DFT results

The reaction [C4H10O3Si]H* + Ru(EtCp)2 → [C4H10O3Si]Ru(EtCp)* + EtCpH (Ru(EtCp)2 = bis(ethylcyclopentadienyl)ruthenium) at a full inhibitor layer of butyltrihydroxysilane (bound by Si(nBu)(OH)3 + NH2* → SiC4H11O3* + NH3; 3.4 per nm²), less one molecule per cell, on amorphous Si₃N₄ film surface with NH₂ and NH site densities of 4.3 and 4.3 nm⁻², respectively (supercell area of 1.16 nm²) was studied in rev-vdW-DF2//r²SCAN+rVV10 (remark: not checked against measurements; its edge-sharing tetrahedra may be unusually reactive; one patch of a glass that a learned potential made; the reference layer relaxed to a lower form; the slab has a lower form), where its transition-state energy (relative to the separated reactants) equals 1.05 eV, its activation barrier (from the adsorbed state) equals 2.24 eV, its reaction energy (from the separated reactants to the adsorbed products) equals 0.06 eV and its reaction energy (from the separated reactants to the separated products) equals 1.89 eV.
Within optB88-vdW//r²SCAN+rVV10, the reaction O-H* + AlMe2(OiPr) → O-AlMe(OiPr)* + CH4 (AlMe2(OiPr) = isopropoxodimethylaluminium) at a full inhibitor layer of (dimethylamino)trimethylsilane (bound by SiMe3(NMe2) + H* → SiC3H9* + C2H7N; 2.7 per nm²) on amorphous Al₂O₃ film surface with an areal OH density of 7.2/nm² (supercell area of 1.11 nm²) (remark: not checked against measurements; one patch of a glass that a learned potential made; the slab has a lower form) is found to have a transition-state energy (relative to the separated reactants) of -0.16 eV, an activation barrier (from the adsorbed state) of 1.21 eV, a shift of the transition-state energy by the inhibitor (inhibited less uninhibited surface, each at its best site) of 1.66 eV, a reaction energy (from the separated reactants to the adsorbed products) of -2.35 eV and a reaction energy (from the separated reactants to the separated products) of -2.16 eV.
The reaction O-H* + HfCl4 → O-HfCl3* + HCl at a full inhibitor layer of 1,2,4-triazole (bound by triazole + OH* → C2H2N3* + H2O; 3.4 per nm²), less one molecule per cell, on amorphous SiO₂ film surface with an areal OH density of 4.1/nm² (supercell area of 1.45 nm²) was studied in HSE06-D3(BJ)//r²SCAN+rVV10 (remark: not checked against measurements; one patch of a glass that a learned potential made; the slab has a lower form), where its transition-state energy (relative to the separated reactants) equals -1.00 eV, its activation barrier (from the adsorbed state) equals 0.71 eV, its shift of the transition-state energy by the inhibitor (inhibited less uninhibited surface, each at its best site) equals -0.26 eV, its reaction energy (from the separated reactants to the adsorbed products) equals -1.59 eV and its reaction energy (from the separated reactants to the separated products) equals -1.12 eV.
Within r²SCAN+rVV10, the reaction [S]* + Mo(CO)6 → [S]Mo(CO)5* + CO at a full inhibitor layer of benzenethiol (bound by PhSH → C6H5* + S* + ½ H2; 2.0 per nm²) on clean (110) facet of W (supercell area of 1.48 nm²) (remark: not checked against measurements; from a constrained structure, not a true saddle) is found to have a transition-state energy (relative to the separated reactants) of -0.36 eV and an activation barrier (from the adsorbed state) of 0.25 eV.
The reaction O-H* + MoO2Cl2 → O-MoO2Cl* + HCl at a full inhibitor layer of (dimethylamino)trimethylsilane (bound by SiMe3(NMe2) + H* → SiC3H9* + C2H7N; 3.4 per nm²), less one molecule per cell, on amorphous TiO₂ film surface with an areal OH density of 4.1/nm² (supercell area of 1.46 nm²) was studied in r²SCAN+rVV10 (remark: not checked against measurements; one patch of a glass that a learned potential made), where its transition-state energy (relative to the separated reactants) equals -0.31 eV, its activation barrier (from the adsorbed state) equals 0.53 eV, its shift of the transition-state energy by the inhibitor (inhibited less uninhibited surface, each at its best site) equals 0.56 eV, its reaction energy (from the separated reactants to the adsorbed products) equals -0.65 eV and its reaction energy (from the separated reactants to the separated products) equals -0.44 eV.
Within optB88-vdW//r²SCAN+rVV10, the reaction [C6H5N]H* + Ru(EtCp)(dmpd) → [C6H5N]Ru(EtCp)* + Hdmpd (Ru(EtCp)(dmpd) = (2,4-dimethylpentadienyl)(ethylcyclopentadienyl)ruthenium) at a full inhibitor layer of aniline (bound by aniline → C6H6N* + ½ H2; 4.5 per nm²) on pristine (100) surface of TiN (supercell area of 1.78 nm²) (remark: not checked against measurements; from a constrained structure, not a true saddle) is found to have a transition-state energy (relative to the separated reactants) of 6.47 eV.
The reaction Si-O + HBr → Si-Br + H-O of one molecule with one Si-O bond in carbon-bridged OSG (SiCOH) with bridging CH₂:O = 1:3 (model Si₃₂C₁₆O₄₈H₃₂) (scission of a representative 1.62 Å bond, with 4 O around the attacked silicon and 2 Si subtending 144° at the leaving oxygen) was studied in r²SCAN+rVV10 (remark: barely checked against measurements; the glass is a bond-switching model; probably about 0.2 eV too low, to judge by coupled cluster on molecules; the attacked bond doesn't fully break), where its transition-state energy (relative to the free gas and the empty glass) equals 1.47 eV and its activation barrier (from the molecule's lowest state beside the bond) equals 1.24 eV.
The reaction MoCp2H2 → C10H11Mo* + H* (by C-H scission, with further changes of bonds; MoCp2H2 = bis(cyclopentadienyl)dihydridomolybdenum) on bare C54-TiSi₂(001) slab (supercell area of 1.57 nm²) was studied in optB88-vdW//r²SCAN+rVV10 (remark: r2SCAN+rVV10 missed its lab check on barriers; a higher saddle may lie on the way; the slab has a lower form), where its transition-state energy (relative to the separated reactants) equals -1.66 eV.
Within r²SCAN+rVV10, the reaction Si-C + HF → Si-F + H-C of one molecule with one Si-C bond in a-SiBCN (8 at.% H, Si₂₈B₂₄N₅₄C₈H₁₀ supercell) (lowest of all such bonds tested) (remark: barely checked against measurements; the glass is a bond-switching model; this glass's gap and easiest reactions may be those of defects; probably about 0.2 eV too low, to judge by coupled cluster on molecules; the molecule may have easier ways to react; the attacked bond doesn't fully break) is found to have a transition-state energy (relative to the free gas and the empty glass) of -0.59 eV.
The reaction [C5H7O2]* + Ru(tmm)(CO)3 → [C5H7O2]Ru(tmm)(CO)2* + CO (Ru(tmm)(CO)3 = tricarbonyl(trimethylenemethane)ruthenium) at a full inhibitor layer of acetylacetone (enol) (bound by Hacac + OH* → C5H7O2* + H2O; 2.8 per nm²), less one molecule per cell, on wurtzite-type CoO(0001) surface with a bridging OH coverage of 5.7 nm⁻² (model of the native oxide of Co) (supercell area of 1.40 nm²) was studied in HSE06-D3(BJ)//r²SCAN+rVV10 (remark: not checked against measurements; a higher saddle may lie on the way), where its transition-state energy (relative to the separated reactants) equals 2.06 eV and its activation barrier (from the adsorbed state) equals 2.72 eV.
The reaction O-H* + MoO2Cl2 → O-MoO2Cl* + HCl at a full inhibitor layer of butanethiol (bound by BuSH + OH* → C4H9S* + H2O; 3.1 per nm²), less one molecule per cell, on amorphous Ta₂O₅ film surface with an areal OH density of 4.7/nm² (supercell area of 1.27 nm²) was studied in r²SCAN+rVV10 (remark: not checked against measurements; an unconfirmed saddle; one patch of a glass that a learned potential made; the slab has a lower form), where its transition-state energy (relative to the separated reactants) equals -0.39 eV, its activation barrier (from the adsorbed state) equals 0.59 eV and its shift of the transition-state energy by the inhibitor (inhibited less uninhibited surface, each at its best site) equals 0.86 eV.
Within rev-vdW-DF2//r²SCAN+rVV10, the reaction [Cl]* + Hf(NMe2)4 → NMe2* + [Cl]Hf(NMe2)3 (Hf(NMe2)4 = tetrakis(dimethylamido)hafnium) at a full inhibitor layer of trichloro(propyl)silane (bound by Si(nPr)Cl3 → SiC3H7Cl2* + Cl*; 2.0 per nm²) on clean (111) facet of Cu (supercell area of 1.48 nm²) (remark: not checked against measurements; from a constrained structure, not a true saddle) is found to have a transition-state energy (relative to the separated reactants) of 0.43 eV and an activation barrier (from the adsorbed state) of 1.07 eV.
Within rev-vdW-DF2//r²SCAN+rVV10, the reaction Ru(tmm)(CO)3 → C7H5O3Ru* + H* (by C-H scission; Ru(tmm)(CO)3 = tricarbonyl(trimethylenemethane)ruthenium) at a full inhibitor layer of pyridine (bound by pyridine → pyridine*; 2.5 per nm²) on clean (0001) facet of Ru (supercell area of 1.57 nm²) (remark: not checked against measurements; an unconfirmed saddle; the inhibitors move aside, over an unknown barrier) is found to have a transition-state energy (relative to the separated reactants) of 0.82 eV, an activation barrier (from the adsorbed state) of 1.36 eV and a shift of the transition-state energy by the inhibitor (inhibited less uninhibited surface, each at its best site) of 3.85 eV.
Within r²SCAN+rVV10, the reaction MoO2Cl2 → MoO2Cl* + Cl* at a full inhibitor layer of trimethoxy(propyl)silane (bound by Si(nPr)(OMe)3 → SiC6H15O3* + ½ H2; 1.8 per nm²), less one molecule per cell, on clean (111) facet of Pt (supercell area of 1.67 nm²) (remark: not checked against measurements; an unconfirmed saddle) is found to have a transition-state energy (relative to the separated reactants) of -2.19 eV and a shift of the transition-state energy by the inhibitor (inhibited less uninhibited surface, each at its best site) of -0.60 eV.
The reaction O-H* + Hf(OiPr)4 → O-Hf(OiPr)3* + iPrOH (Hf(OiPr)4 = tetraisopropoxohafnium) on Cu₂O(100) with 5.6 bridging OH per 100 Å² (model for the native oxide on copper) (supercell area of 1.43 nm²) was studied in optB88-vdW//r²SCAN+rVV10 (remark: r2SCAN+rVV10 missed its lab check on barriers; crowded by its periodic images), where its transition-state energy (relative to the separated reactants) equals -1.66 eV.
Within r²SCAN+rVV10, the reaction Al-N + NH3 → Al-NH2 + H-N of one molecule with one Al-N bond in a-AlN (one scissile bond of 1.86 Å picked for a low-energy TS, attacked Al centre bearing 4 N, departing N bearing 4 Al at 86°, 107° and 162° to the scissile bond) (remark: barely checked against measurements; a learned potential made the glass; other bonds change too; probably about 0.2 eV too low, to judge by coupled cluster on molecules; the search is unsure in glasses with a metal; the attacked bond doesn't fully break) is found to have a transition-state energy (relative to the free gas and the empty glass) of 0.01 eV.
The reaction O-Zr(C5H5)(NMe2)2* + O3 → O-Zr(NMe2)2(C5H5O3)* (oxidant's insertion; following O-H* + ZrCp(NMe2)3 → O-Zr(C5H5)(NMe2)2* + HNMe2; the grafted Zr is bonded to two O of the surface) on monoclinic ZrO₂(1̄11) with a bridging hydroxyl coverage of 4.5 OH/nm² (surface supercell of 1.33 nm²) was studied in r²SCAN+rVV10 (remark: not checked against measurements; a higher saddle may lie on the way; one determinant describes ozone poorly), where its transition-state energy (relative to the separated reactants) equals -0.03 eV and its reverse barrier equals 1.13 eV.
Within HSE06-D3(BJ)//r²SCAN+rVV10, the reaction HfCl4 → HfCl4* (between the inhibitors) at a full inhibitor layer of (dimethylamino)trimethylsilane (bound by SiMe3(NMe2) + H* → SiC3H9* + C2H7N; 3.4 per nm²), less one molecule per cell, on amorphous InGaZnO₄ film surface with an areal OH density of 6.9/nm² (supercell area of 1.16 nm²) (remark: not checked against measurements; one patch of a glass that a learned potential made; the slab has a lower form; the top may be a constrained point on the way into the layer) is found to have a transition-state energy (relative to the separated reactants) of -0.42 eV and an activation barrier (from the adsorbed state) of 0.23 eV.
The reaction O-H* + Ru(tmm)(CO)3 → O-Ru(CO)3(tmm·H)* (Ru(tmm)(CO)3 = tricarbonyl(trimethylenemethane)ruthenium) at a full inhibitor layer of 3-hexyne (bound by hexyne + H* → C6H11*; 2.5 per nm²), less one molecule per cell, on amorphous HfO₂ film surface with an areal OH density of 6.7/nm² (supercell area of 1.19 nm²) was studied in ωB97M-V//r²SCAN+rVV10 (remark: not checked against measurements; from a constrained structure, not a true saddle; one patch of a glass that a learned potential made; the true top may be higher), where its transition-state energy (relative to the separated reactants) equals 0.72 eV, its activation barrier (from the adsorbed state) equals 1.61 eV and its shift of the transition-state energy by the inhibitor (inhibited less uninhibited surface, each at its best site) equals 0.17 eV.
Within r²SCAN+rVV10, the reaction Si-CH3 + CH3OH → Si-OCH3 + CH4 of one molecule with one Si-CH3 bond in amorphous hydrogenated silicon carbonitride (a-SiCN:H) containing 39 at.% hydrogen (Si₃₆N₂₂C₂₈H₅₄ model) (for one representative 1.87 Å Si–C bond, attacked Si coordinated by 1 N and 3 C, leaving C by 3 H and 1 Si, at 111°, 111° and 112° to the breaking bond) (remark: barely checked against measurements; the glass is a bond-switching model; probably about 0.2 eV too low, to judge by coupled cluster on molecules) is found to have a transition-state energy (relative to the free gas and the empty glass) of 1.78 eV and an activation barrier (from the molecule's lowest state beside the bond) of 2.40 eV.
The reaction Si-O + H2O → Si-OH + H-O of one molecule with one Si-O bond in amorphous SiOC (9 at.% C, no H, modeled as Si₄₂C₁₀O₆₄) (at one 1.68 Å bond selected for low transition-state and product energies, attacked Si coordinated by 3 O and 1 C, leaving O by 2 Si, Si–O–Si angle 125°) was studied in PBE0-D3(BJ) on r²SCAN+rVV10 geometries (remark: barely checked against measurements; the glass is a bond-switching model; probably about 0.2 eV too low, to judge by coupled cluster on molecules), where its transition-state energy (relative to the free gas and the empty glass) equals -0.15 eV and its activation barrier (from the molecule's lowest state beside the bond) equals 0.33 eV.
Within r²SCAN on r²SCAN+rVV10 geometries, the reaction Si-N + NH3 → Si-NH2 + H-N of one molecule with one Si-N bond in hydrogenated amorphous silicon carbonitride (SiCN:H) with 21% H (modelled as Si46N32C26H28) (at one 1.86 Å bond picked as typical, with the attacked Si bonded to 2 N and 2 C, and the leaving N to 3 Si at angles of 117° and 128° to the bond) (remark: barely checked against measurements; the glass is a bond-switching model; this glass's gap and easiest reactions may be those of defects; probably about 0.2 eV too low, to judge by coupled cluster on molecules; a higher saddle may lie on the way; counted from a lower form of the glass) is found to have a transition-state energy (relative to the free gas and the empty glass) of 2.84 eV.